First-principles data

Crystal	Symmetry	Theory	Remark	Energy of mixing from GeSi3C3Sn and PbSi3C3Sn in the Pm structure [meV/atom]
PbGeSi6C6Sn2	Pm	rSCAN	doubtful: it includes the strain energy of another functional's geometry	9.614